HSE06 + SOC gives the In0.125Ga0.875As0.8125P0.1875–GaAs heterointerface, coherently strained to (001)-oriented GaAs a band offset CBM(GaAs) − CBM(In0.125Ga0.875As0.8125P0.1875) of 0.0415 eV, a band offset VBM(In0.125Ga0.875As0.8125P0.1875) − VBM(GaAs) of -0.0392 eV, a computed band gap E_g of In0.125Ga0.875As0.8125P0.1875 of 1.30 eV and a computed band gap E_g of GaAs of 1.30 eV. r2SCAN+rVV10 with HSE06 band edges gives a CdBr2(0001) (P6_3mc) [4H polytype]/Ag2BaGeS4(100) (I-42m) junction a band offset VBM(CdBr2) − VBM(Ag2BaGeS4) of -2.57 eV and a band offset CBM(CdBr2) − CBM(Ag2BaGeS4) of -0.306 eV. DFT-r2SCAN predicts that a-SiO2/(B,W)O_x/a-HfO2 (B:W = 50:50 in the interlayer) (remark: a learned potential made the glass) has a shift in threshold voltage of -0.256 V, an added thickness of 3.34 Å and a per-cation energy referenced to the corresponding crystalline oxide of 0.129 eV. r2SCAN+rVV10 with HSE06 band edges gives a LaInO3(100) (Pnma)/BaSrTi2O6(100) (I4mm) [perovskite (110)] junction a band offset VBM(LaInO3) − VBM(BaSrTi2O6) of -0.243 eV and a band offset CBM(LaInO3) − CBM(BaSrTi2O6) of 0.802 eV.